Simulation summary

We ran r2SCAN+rVV10 on rescaled r2SCAN geometries on O at a vacancy trap on the Si sublattice of Ni3Si in Pm-3m (oxygen absorbed from gaseous O2 at a site bordered by 4 Ni, counting the cost of creating the vacancy by moving one Si to its elemental phase) (remark: not checked against measurements) and found that its dissolution energy neglecting zero-point vibrations is 3.31 eV and its ΔE_sol (with r2SCAN ZPE correction) is 3.32 eV.

We ran transition-state theory on HSE06-D3(BJ)//r2SCAN+rVV10 on HfI4 adsorbed on a full inhibitor layer of (dimethylamino)trimethylsilane (bound by SiMe3(NMe2) + H* → SiC3H9* + C2H7N; 2.5 per nm²) on amorphous HfO2 surface with an OH density of 6.7 nm⁻² (10 Pa gas pressure, 1.19 nm² cell) (remark: not checked against measurements; one patch of a glass that a learned potential made; with estimated vibrations) and found that its log₁₀ of the equilibrium fractional surface coverage of the undissociated molecule at 250 °C, reactions excluded is -0.2.

We ran GGA-PBEsol on the band of the Si-H stretch of SiH bonded to two Cl and Si (one mode per cell) at the reacting site after the step SiH2Cl2(g) → SiHCl2* + H* (at the two atoms of one dimer (bare Si and bare Si)) on clean Si0.5Ge0.5(001)-2×1 (simulation cell of 2.5 nm²) (remark: the product may have lower forms) and found that its ω_harm is 2145 cm⁻¹.

When the aqueous oxidation of the Si-H bond of SiH(SiH3)2-H (a cluster model of silicon) by H2O2 with H3O⁺ (3 extra explicit H2O, preassociated etchant at 1 mol/L, concerted oxidation) is calculated with ωB97M-V/SMD//B3LYP-D4 (remark: this method missed its lab check; probably too high, as this functional overestimates saddles with a long O-O bond), the electronic energy of the transition state relative to the separated reactants (Si-O forms, H-O forms, Si-H breaks, O-O breaks and 2 H transfers) is 103.1 kJ/mol.

When an O vacancy filled by one H in amorphous InGaZnO4 (site mean) is calculated with HSE06 + transition-state theory with r2SCAN prefactors (remark: a learned potential made the glass; not checked against measurements; in r2SCAN it would probably ionise first at some sites), the lg(k/s⁻¹) for the lowest-barrier H jump from metal to metal at 100 °C in charge state +1 is -12.1, the lg(k/s⁻¹) for the lowest-barrier H jump from metal to metal at 250 °C in charge state +1 is -4.8 and the lg(k/s⁻¹) for the lowest-barrier H jump from metal to metal at 400 °C in charge state +1 is -0.8.

We ran RPBE on r2SCAN geometries on vacancy-mediated Rh diffusion in TiSi2 in Fddd (replacing titanium, with a titanium-site vacancy as its partner, axes labelled in order of increasing length a, b, c) (remark: not checked against measurements) and found that its binding energy of the solute–vacancy pair (positive values mean binding) is 0.41 eV.

When the dissociative attachment of a free electron to SnH3(SH) (gas phase, products SnH2(SH)⁻ and H) is calculated with PBE0-D3(BJ)//ωB97X-D3(BJ) (remark: not checked against measurements), the thermochemical threshold at 0 K is 0.75 eV.

When SiMeCl3 adsorbed on hydroxylated anatase TiO2(001), with 4.7 terminal OH per nm² (adsorbed as the whole molecule, 0.78 per square nanometre) is calculated with RPBE-D3//r2SCAN+rVV10 (remark: not checked against measurements; the real surface's reconstruction is left out), the adsorption energy (negative if bound) is -0.28 eV.

We ran PBE0-D3(BJ)/SMD//B3LYP-D4 on the aqueous cleavage of the Si-O bond of Si(OH)3-OTi(OH)3 (a cluster model of a silicate of Ti) by acid hydrolysis with H3O⁺ (3 further explicit waters, etchant at 1 mol/L, associative path) (remark: this method missed its lab check; the change with temperature is unreliable; the metal has fewer neighbors than in many solids, so may react far more easily than its film; the metal may hold too few waters; forms with a further bridge, which can be much lower, were left out) and found that its base-10 logarithm of the per-bond Eyring rate in s⁻¹ at 80 °C and an etchant concentration of 1 mol L⁻¹ is 0.2 and its base-10 logarithm of the per-bond Eyring rate in s⁻¹ at 160 °C and an etchant concentration of 1 mol L⁻¹ is 0.4.

We ran ωB97X-D3(BJ) on gaseous SnCl4(OMe2)⁺ (doublet, in loosely held pieces, cation of: tetrachloro(dimethyl ether)tin) and found that its energy of zero-point vibrations is 2.248 eV.

We ran ωB97M-V//ωB97X-D3(BJ) on gaseous Zn(CF3)2 (name: bis(trifluoromethyl)zinc) and found that its F 2p contribution to the orbital from which the electron is removed in vertical ionisation is 43 %, its C 2p contribution to the orbital from which the electron is removed in vertical ionisation is 29 %, its C 2s contribution to the orbital from which the electron is removed in vertical ionisation is 20 %, its hole-orbital weight outside the occupied free-atom shells (vertical ionization) is 8 % and its r_rms (ionized orbital, vertical ionization) is 2.3 angstrom.

When an O atom (bonded to 2 Ga and 1 Zn at 1.83 to 2.00 Å) in amorphous In-Ga-Zn oxide (In:Ga:Zn = 1:1:2) (defect-free, quenched sample 3) is calculated with r2SCAN with semicore states (remark: such values missed their lab check; a learned potential made the glass), the C_Q(¹⁷O) is 6.03 MHz.

We ran optB88-vdW//r2SCAN+rVV10 on a full inhibitor layer of benzotriazole (bound by benzotriazole + OH* → C6H4N3* + H2O) on amorphous SiO2 surface with an OH density of 4.1 nm⁻² (A = 1.45 nm², θ = 2.1 molecules nm⁻²) (remark: r2SCAN+rVV10 missed its lab check on layers' densities and losses; one patch of a glass that a learned potential made; the full layer is unfavourable at 200 °C and 100 Pa; the slab has a lower form) and found that its average ΔE of reaction per molecule is 0.10 eV and its reaction energy of putting back the most weakly held molecule is 0.20 eV.

We ran ωB97M-V/SMD//B3LYP-D4 with no outer waters on the displacement of one H2O from [Cu(H2O)6]²⁺(aq) by H2NSO3⁻(aq) to form [Cu(H2NSO3)(H2O)5]⁺(aq) (ligand, in any protonation state: sulfamate) (remark: this method missed its lab check; the method's mean absolute error on like measurements is 8.1 log units) and found that its log10 of the association constant at 25 °C is 3.5 and its standard reaction free energy ΔG° at 25 °C is -20.3 kJ mol⁻¹.

When a reconstruction of the clean β-phase Ga2O3 (010) face, with 7.3 O removed per nm² and 2 Cl put in place of each (cell area 1.37 nm²) is calculated with HSE06//r2SCAN+rVV10 (remark: a rebuilt layer, which a real surface needn't reach), the highest occupied energy level in the top half of the slab with respect to vacuum is -8.94 eV and the vacuum-referenced CBM projected on the upper half of the slab is -4.24 eV.

When w-AlN:La with La at 8.33% of cation sites ((0001) layer, -3% biaxial strain, one quasi-random Al44La4N48 structure, lowest polarization-inversion path found with no constraint on the path, 48 formula units) is calculated with LDA (remark: not checked against measurements), the ferroelectric switching barrier is 64.6 meV per formula unit.

We ran RPBE on a single Cu adatom on Au-substituted Co(0001) (Au in 1/4 of the top layer) (remark: the same calculation in r2SCAN+rVV10 missed its lab check on metal adatoms; the added element's arrangement is assumed) and found that its ΔE_ads from the free atom (negative = exothermic) is -2.627 eV.

When a surface Mo atom (bonded to H, O and 10 Mo; 1.2 Å below the adsorbate-free surface's top heavy atom) beside reacted MeSH (split into CH3S (on Mo) and H (on Mo)) on O-covered Mo(110) (0.50 ML, threefold sites, 2×1) (coverage 0.89 × 10¹⁴ cm⁻²) is calculated with RPBE ΔSCF on r2SCAN+rVV10 geometries (remark: its lab check passed, but had no case like this; other products may be lower), the molybdenum 3d5/2 electron binding energy below the Fermi level after calibration against a single experimental peak is 228.03 eV and the binding energy offset of the molybdenum 3d5/2 photoemission peak from the substrate's own peak is 0.13 eV.

When vacancy-mediated Ru diffusion in VN in P-6m2 (N-substitutional, in a pair with V_N, rich limits at Δμ_i = 0 or zero vacancy formation energy, whichever is reached first, without other compounds) is calculated with optB86b-vdW on r2SCAN geometries (remark: the same calculation in r2SCAN missed its lab check; an upper bound; a lower path may be missing; diffusion in real samples may be far faster), the activation energy for diffusion including vacancy formation in the vanadium-rich limit is 3.24 eV and the activation energy for diffusion including vacancy formation in the nitrogen-rich limit is 5.98 eV.

We ran LAK on r2SCAN geometries on an O atom (neighbours Ga at 1.88 Å (which has 4 O), In at 2.19 Å (5 O), In at 2.33 Å (6 O), In at 2.41 Å (6 O); 2.99 Å from the defect) at an O vacancy (charge +1; the missing O was bonded to 1 In and 2 Ga; nearest metals Ga at 1.8 Å, In at 1.9 Å, Ga at 2.9 Å, In at 3.0 Å and Zn at 3.3 Å) in amorphous multicomponent oxide with In, Ga and Zn cations in a mole ratio of 4:2:3 (remark: a learned potential made the glass; this form is never the stable one in HSE06) and found that its s contribution to the local spin moment in the PAW sphere is 0.004 electrons and its p spin population ρ_p inside the atom's PAW sphere is 0.060 electrons.

When gaseous Mo(NtBu)2H (name: bis(tert-butylimido)hydridomolybdenum) is calculated with ωB97M-V//ωB97X-D3(BJ) (remark: a ground state's spin is unsure), the Mo 4d weight in the excess-electron MO of the relaxed anion is 60 %, the N 2p weight in the excess-electron MO of the relaxed anion is 31 %, the portion of the geometry-optimised anion's extra-electron orbital falling outside the shells occupied in the free atoms is 6 % and the r_rms of the extra electron's orbital in the relaxed anion is 1.7 angstrom.

We ran harmonic transition-state theory on optB88-vdW//rev-vdW-DF2 on AlCl2_ads → AlCl_ads + Cl_ads on aluminum-terminated theta-phase CuAl2(001) (remark: the same calculation in rev-vdW-DF2 missed its lab check on barriers) and found that its 200 °C forward rate constant, log10(k/s⁻¹) is 8.3, its 300 °C forward rate constant, log10(k/s⁻¹) is 9.1, its 400 °C forward rate constant, log10(k/s⁻¹) is 9.7 and its log10 of the reverse rate constant in s⁻¹ at 300 °C, per site at unit coverages is 11.2.

We ran transition-state theory on PBE0-D3(BJ) on the gas-phase reaction Y(NHMe)3 → YH(NHMe)2 + HN=CH2 (remark: not checked against measurements; the saddle lies below the separated products) and found that its log10 k_uni (s⁻¹) in the high-pressure limit at 200 °C is -5.7, its log10 k_uni (s⁻¹) in the high-pressure limit at 300 °C is -1.5 and its log10 k_uni (s⁻¹) in the high-pressure limit at 400 °C is 1.4.

We ran RPBE on the hop of a host Mo atom into an adjacent Mo vacancy in Al8Mo3 in C2/m (3.63 Å hop between equivalent Mo 2a sites, jump vector (0, -1, 0) in fractional coordinates, β = 101°) (remark: not checked against measurements; not relaxed in its magnetic state; another atom leaves its site on the way) and found that its saddle-point energy relative to the initial state is 6.52 eV.

We ran r²SCAN on Sc on W's site at the top of the slip by 1/2[1-11] on (110) in W in Im-3m (remark: not checked against measurements) and found that its segregation energy at the site closest to the fault plane (negative = bound) is -0.320 eV and its change in fault energy per 1% of sites, estimated for a dilute random solid solution is -6.6 mJ/m².

We ran HSE06 on r2SCAN geometries on an In atom (neighbours O at 2.05, 2.08, 2.10, 2.18 and 2.63 Å; nearest metal Zn at 2.89 Å; 2.15 Å from the defect) at an O vacancy (charge +1; the missing O was bonded to 2 In and 1 Zn; nearest metals Zn at 1.7 Å, In at 2.1 Å, In at 2.1 Å, Zn at 2.9 Å and Zn at 3.2 Å) in amorphous In-Zn-O with In:Zn = 1:2 (remark: not checked against measurements; a learned potential made the glass; this method's Ga and In couplings were 30 to 70% too small in two measured radicals; the isotropic part lacks core polarization; this form is never the stable one in HSE06) and found that its a_iso(¹¹⁵In) is 142 MHz, its principal hyperfine parameter A_ii of ¹¹⁵In (smallest in magnitude) is 119 MHz, its intermediate-magnitude principal value of the ¹¹⁵In hyperfine tensor is 123 MHz and its strongest principal hyperfine coupling to the indium-115 nucleus is 184 MHz.

When an O atom (bonded to 4 In; 3.92 Å from the defect) at an O vacancy holding one H (charge -1; as H on metal; the missing O was bonded to 3 In and 1 Zn; nearest metals In at 2.0 Å, In at 2.1 Å, Zn at 2.3 Å, In at 2.5 Å and Zn at 3.3 Å) in amorphous multicomponent oxide with In, Ga and Zn cations in a mole ratio of 2:1:1 is calculated with r²SCAN (remark: such values missed their lab check; a learned potential made the glass; it may ionize in a larger cell; metals trap two of the electrons, and in HSE06 such forms are almost never as stable as charge +1; includes a lasting rearrangement of the glass), the C_Q(¹⁷O) is 3.60 MHz and the quadrupolar asymmetry parameter η_Q is 0.68.

We ran r²SCAN on RuAl in Pm-3m (relaxed shear on the (110) plane in the [001] direction at a fixed hydrostatic pressure of −2 GPa, stress and strain measured from equilibrium at that pressure) (remark: run without spin, though a magnetic state lies lower at the highest stress) and found that its normal strain ε_n across the shear plane at γ = 1.4% is 0.0 %, its normal strain ε_n across the shear plane at γ = 3.5% is 0.2 %, its normal strain ε_n across the shear plane at γ = 7% is 0.7 %, its normal strain ε_n across the shear plane at γ = 10.5% is 1.5 %, its normal strain ε_n across the shear plane at γ = 14% is 2.5 % and its normal strain ε_n across the shear plane at γ = 17.5% is 3.7 %.

When an ordered alloy with Cd on 1 of 8 Ga sites in GaN in P63mc (wurtzite structure, neutral Ga7CdN8 cell of symmetry P3m1, in shear on (10-10) along [-12-10], other stresses relaxed) is calculated with r²SCAN (remark: run without spin, though a magnetic state lies lower at the highest stress), the volumetric strain at a shear strain of 21% is -1.3 %, the volumetric strain at a shear strain of 24.5% is -2.0 % and the volumetric strain at a shear strain of 28% is -2.8 %.

We ran ωB97M-V//ωB97X-D3(BJ) on H atom loss from gas-phase SiH2FI⁻ to give SiHFI⁻ (remark: not checked against measurements) and found that its fragmentation energy at 0 K is 1.84 eV.

When an O atom (bonded to 2 In and 1 Ga; 2.83 Å from the defect) at an O vacancy (charge 0; the missing O was bonded to 1 In, 1 Ga and 2 Zn; nearest metals In at 1.4 Å, Zn at 1.8 Å, Zn at 2.6 Å, Ga at 3.0 Å and Ga at 3.6 Å) in amorphous multicomponent oxide with In, Ga and Zn cations in a mole ratio of 3:1:2 is calculated with r²SCAN (remark: such values missed their lab check; a learned potential made the glass), the C_Q(¹⁷O) is 4.06 MHz and the quadrupolar asymmetry parameter η_Q is 0.59.

When Ta in Im-3m (under a constant hydrostatic tension of 2 GPa, in tension along [111], other stresses relaxed, stress and strain counted from the hydrostatic state) is calculated with RPBE, the Cauchy stress at 10% tensile strain is 11.4 GPa, the Cauchy stress at 12.5% tensile strain is 12.8 GPa, the Cauchy stress at 15% tensile strain is 15.0 GPa and the Cauchy stress at 17.5% tensile strain is 17.1 GPa.